Computed values

We ran DFT-r2SCAN on the (1 0 1) face of intermetallic VPt$_4$ (I4/m) (9.8-Å-thick slab) and found that its workfunction is 5.1 eV.

When the (11$\bar{2}$0) face of scandium indium bismuth nitride Sc$_4$InBiN$_2$ (P$\bar{6}$m2) (6.6-Å-thick slab) is calculated with r2SCAN+SOC, the workfunction is 3.4 eV.

When the (10$\bar{1}$0) face of hexagonal palladium monotelluride (7.2-Å-thick slab) is calculated with DFT-r2SCAN, the workfunction is 4.9 eV.

When the (100) surface of KCuFCl2 (I4/mcm) (7.0 Å film) is calculated with DFT (LDA), the workfunction is 6.8 eV.

We ran HSEsol on the (1 0 0) face of barium magnesium silicide BaMg$_2$Si$_2$ (I4/mmm) (6.9-Å-thick slab) and found that its workfunction is 3.5 eV.

We ran DFT-r2SCAN on the (0 0 1) face of scandium iron silicide ScFe$_4$Si$_2$ (P4$_2$/mnm) (5.6-Å-thick slab) (remark: doubtful) and found that its workfunction is 4.5 eV.

When the (10$\bar{1}$0) face of intermetallic Mg$_2$RhAl$_3$ (P6$_3$/mmc) (9.1-Å-thick slab) is calculated with DFT-r2SCAN, the workfunction is 3.9 eV.

When the (0 0 1) face of intermetallic ScTi$_3$ (Pmmn) (5.2-Å-thick slab) is calculated with HISS, the workfunction is 3.2 eV.

We ran DFT-PBEsol on the (110) surface of LaYNiCu (F-43m) (4.9 Å film) and found that its workfunction is 2.7 eV.

When the (0001) face of intermetallic Ru$_4$Rh$_3$ (P6$_3$/m) (4.3-Å-thick slab) is calculated with DFT-HSE06, the workfunction is 5.2 eV.

We ran DFT-r2SCAN on the (1 0 1) face of hafnium tantalum germanide Hf$_2$TaGe$_2$ (P4/mbm) (9.8-Å-thick slab) and found that its workfunction is 3.9 eV.

When the (1 1 0) face of intermetallic Ta$_3$W$_5$ (P4/mmm) (11.3-Å-thick slab) is calculated with DFT-r2SCAN, the workfunction is 4.8 eV.

When the (10$\bar{1}$0) face of Fe$_6$Ge$_2$P (P$\bar{6}$2m) (10.9-Å-thick slab) is calculated with DFT-PBEsol, the workfunction is 4.7 eV.

We ran vdW-DF-C09 on a (101) film of intermetallic RuIrCu (thickness ~10 Å, Rh replacing the outermost Cu atoms) and found that its workfunction is 4.8 eV.

We ran r2SCAN+SOC on the (1 1 0) face of copper platinum antimonide CuPtSb (F$\bar{4}$3m) (8.6-Å-thick slab) and found that its workfunction is 4.9 eV.

We ran DFT-PBEsol on a (001) film of Ir2Ni (about 12 Å thick ({110} on the underlying cubic axes), with Pd for the outermost Ir) and found that its workfunction is 4.3 eV.

When the (1 0 0) face of tungsten tantalum arsenide WTaAs$_3$ (C2/m) (11.0-Å-thick slab) is calculated with DFT-r2SCAN, the workfunction is 4.9 eV.

We ran DFT-r2SCAN on a (100) film of intermetallic CaRuSn (~9 Å thick, indexed on the ordered crystal's axes, outermost Ca replaced by Sr) and found that its workfunction is 3.2 eV.

We ran DFT-r2SCAN on the (0 1 0) face of Zr$_4$HfCN$_4$ (Imm2) (4.6-Å-thick slab) and found that its workfunction is 2.7 eV.

When the (10$\bar{1}$0) face of intermetallic Nb$_2$CuZn$_3$ (P6$_3$/mmc) (8.7-Å-thick slab) is calculated with DFT-HSE06, the workfunction is 3.7 eV.

When a (100) film of scandium aluminum germanide ScAlGe (~8 Å thick, indexed on the ordered crystal's axes, outermost Al replaced by Ga) is calculated with DFT-PBEsol, the workfunction is 3.3 eV.

When the point defect $\mathrm{Sc_{Zr}}$ (next to 3 S and 3 Se) in a sheet of TiZr$_2$S$_3$Se$_3$ (substitution level 1/6) is calculated with TM (remark: doubtful), the workfunction is 6.2 eV.

When the (1 1 0) face of intermetallic CuInSn (F$\bar{4}$3m) (8.9-Å-thick slab) is calculated with DFT-PBEsol (remark: doubtful), the workfunction is 4.3 eV.

We ran HSE12s on the (0001) face of intermetallic Sc$_4$Ir$_3$ (R$\bar{3}$m) (14.6-Å-thick slab) and found that its workfunction is 2.9 eV.